Relaxed structures from a DFT study of a vacancy of O next to a vacancy of O in GeO2 (P3121)

They can include metastable forms, forms that only their symmetry keeps from distorting, and reference structures, such as a clean host or a free molecule. Many lattices were held, and may come from another functional. Learned potentials proposed many of the starting structures, and made any amorphous part.

A supercell with the defect (42 Ge and 82 O atoms), relaxed in r2SCAN:
124
Lattice="-2.4936 4.3191 -11.3491 12.4682 -4.3191 0 -9.9746 -8.6383 0" pbc="T T T"
Ge -1.119 -2.16 -11.233
Ge 1.424 -6.63 -11.117
O -9.176 -4.706 -10.872
O -4.265 -4.682 -10.87
O -6.766 -0.377 -10.86
O 3.204 -0.377 -10.867
O 8.266 -0.387 -10.843
O -1.687 -0.577 -10.747
O 0.673 -5.159 -10.527
O -3.847 -7.312 -10.042
O -3.771 1.256 -10.032
O 1.186 1.31 -9.97
O -1.336 -3.3 -9.905
O -6.276 -2.97 -9.939
O 3.719 -2.951 -9.945
Ge -10.302 -4.158 -9.614
Ge -5.249 -4.302 -9.462
Ge 4.738 -4.282 -9.451
Ge 2.217 -0.006 -9.46
Ge 7.23 0.08 -9.501
Ge -2.721 -0.016 -9.449
Ge -0.342 -4.584 -9.206
O -6.286 -5.615 -8.954
O -1.348 3.151 -9.04
O 3.681 -5.568 -8.915
O -3.786 -1.285 -8.89
O 1.181 -1.312 -8.933
O 6.235 -1.222 -8.906
O -1.682 -7.943 -8.254
O -9.341 -3.844 -8.157
O -4.193 -3.941 -8.099
O 5.787 -3.893 -8.098
O 3.241 0.388 -8.086
O -1.726 0.508 -8.105
O 0.774 -3.939 -7.996
Ge -1.095 -6.386 -7.68
Ge -1.111 2.084 -7.655
Ge -6.111 -6.697 -7.58
Ge 3.837 -6.681 -7.565
Ge 6.393 -2.342 -7.564
Ge -3.623 -2.381 -7.533
Ge 1.379 -2.373 -7.548
O -4.442 -6.918 -7.095
O 0.501 -6.877 -7.073
O -6.974 -2.655 -7.075
O 3.051 -2.591 -7.072
O 8.066 -2.55 -7.097
O 0.546 1.81 -7.149
O -1.956 -2.594 -7.041
O -1.988 -5.854 -6.253
O 0.575 -10.257 -6.214
O -6.935 -6.046 -6.173
O 0.551 -1.695 -6.153
O 5.55 -1.724 -6.155
O 3.03 -6.066 -6.132
O -4.49 -1.742 -6.15
Ge -8.608 -6.262 -5.703
Ge 1.36 -6.299 -5.654
Ge 6.312 -6.302 -5.67
Ge -3.618 -6.21 -5.713
Ge 3.883 -1.949 -5.668
Ge 8.902 -1.895 -5.696
Ge -1.105 -1.941 -5.644
O -1.738 -8.993 -5.198
O 3.256 -9.031 -5.165
O 5.656 -4.755 -5.183
O -4.308 -4.691 -5.183
O 3.273 -0.387 -5.165
O 0.777 -4.737 -5.121
O -1.733 -0.387 -5.148
O -8.793 -7.354 -4.337
O 1.188 -7.395 -4.285
O -3.735 -7.265 -4.317
O 6.136 -7.341 -4.267
O -1.282 -3.028 -4.276
O 3.678 -3.016 -4.287
O 8.728 -2.961 -4.314
Ge 2.259 -8.681 -3.762
Ge -2.744 -8.613 -3.811
Ge -5.278 -4.327 -3.763
Ge -0.243 -4.337 -3.753
Ge 4.692 -4.347 -3.772
Ge 9.726 -4.294 -3.772
Ge 2.236 -0.007 -3.801
O -1.253 -5.675 -3.257
O 8.664 -5.603 -3.292
O 1.21 -1.335 -3.296
O 6.157 -1.271 -3.319
O 1.295 -10.033 -3.21
O -6.31 -5.631 -3.23
O 3.637 -5.615 -3.181
O -6.765 -8.252 -2.395
O -1.766 -8.265 -2.393
O 3.267 -8.293 -2.381
O -4.244 -3.913 -2.405
O 0.738 -3.939 -2.354
O 5.751 -3.925 -2.437
O 10.692 -3.949 -2.35
Ge -1.113 -6.729 -1.859
Ge -3.626 -2.352 -1.911
Ge 1.391 -2.383 -1.899
Ge 6.339 -2.354 -1.95
Ge 1.415 -11.076 -1.797
Ge -6.159 -6.704 -1.846
Ge 3.865 -6.741 -1.849
O 8.016 -2.567 -1.487
O -4.486 -6.934 -1.373
O 5.546 -6.925 -1.398
O -1.962 -2.59 -1.422
O 3.05 -2.624 -1.401
O 0.523 -7.04 -1.32
O 3.011 -11.475 -1.204
O -4.43 -10.365 -0.516
O -7.018 -6.065 -0.458
O -1.969 -6.026 -0.495
O 8.027 -5.999 -0.504
O 0.553 -1.716 -0.505
O 0.53 -10.372 -0.441
O 3.039 -6.245 -0.381
Ge -1.174 -10.552 -0.069
Ge -3.633 -6.25 -0.001
Ge 6.365 -6.237 -0.006
Ge 3.883 -1.951 -0.005
Ge -1.116 -1.948 -0.025
